| Compound | Symmetry | Case | Theory | Remark | Result |
|---|---|---|---|---|---|
| SrMgPdZn | R3m, No. 160 | - | DFT-LDA | - | density of states within about 0.4 eV of the Fermi level 0.491 states/eV per atom |
| rhombohedral V2O3 | - | sulfur-for-oxygen substitution, substitution level 1/24 | MVS | - | density of states within about 0.4 eV of the Fermi level 0.646 states/eV per atom; spin polarisation near the Fermi level 93.22 %; net spin moment of the cell 31.98 μB; largest spin moment on one atom 1.921 μB |
| Mg9In4 | I4/m, No. 87 | - | r2SCAN+SOC | - | density of states within about 0.4 eV of the Fermi level 0.355 states/eV per atom |
| Sr2CoO2Cl2 | I4/mmm, No. 139 | - | r2SCAN meta-GGA | doubtful: two programs disagree under PBEsol | density of states within about 0.4 eV of the Fermi level 0.099 states/eV per atom |